Calculated properties

ligand-exchange pathway from Ta(C2H5)F4 + Zn(C2H5)2 to Ta(C2H5)2F3 + Zn(C2H5)F in the gas phase by collision-limit rate theory on PW6B95-D3(BJ)//ωB97X-D3(BJ) (remark: not checked against measurements; no saddle was found, and the real rate may be far lower; one step's saddle wasn't found in DFT) → upper-bound log₁₀[k∞(100 °C)/(cm³ molec⁻¹ s⁻¹)] -17.8, upper-bound log₁₀[k∞(200 °C)/(cm³ molec⁻¹ s⁻¹)] -16.0, upper-bound log₁₀[k∞(300 °C)/(cm³ molec⁻¹ s⁻¹)] -14.9, upper-bound log₁₀[k∞(400 °C)/(cm³ molec⁻¹ s⁻¹)] -14.1
the gas-phase protolysis SnCl2 + CH3CH(CH3)OH → Sn(CH3CH(CH3)O)Cl + HCl by collision-limit rate theory on CCSD(T)//ωB97X-D3(BJ) (remark: the same calculation in ωB97M-V missed its lab check on rates; no saddle was found, and the real rate may be far lower) → upper-bound log₁₀[k∞(100 °C)/(cm³ molec⁻¹ s⁻¹)] -16.4, upper-bound log₁₀[k∞(200 °C)/(cm³ molec⁻¹ s⁻¹)] -15.3, upper-bound log₁₀[k∞(300 °C)/(cm³ molec⁻¹ s⁻¹)] -14.5, upper-bound log₁₀[k∞(400 °C)/(cm³ molec⁻¹ s⁻¹)] -14.0